| formula | system | functional | remark | shift of the vacuum level by the adsorbate (relative to the adsorbate-free surface) [eV] |
|---|---|---|---|---|
| a-SiO₂ with CH₃ bonded to surface Si at 4.1 groups/nm² | reacted CF2 (turned into CHF2 (with H from the slab, on C)), 0.69 nm⁻² coverage | r2SCAN on r2SCAN+rVV10 geometries | one small patch, and a learned potential made the glass; other products may be lower | 0.33 |
| a-Al₂O₃ functionalized with OH at 7.2 groups/nm² | intact adsorbed tBuCOOH, 0.90 nm⁻² coverage | r2SCAN on r2SCAN+rVV10 geometries | one small patch, and a learned potential made the glass; the surface is metastable, as it has a lower form | -0.61 |
| HfO₂(-111) (monoclinic, clean surface) | intact adsorbed NH3, 0.76 nm⁻² coverage | r2SCAN on r2SCAN+rVV10 geometries | - | -0.60 |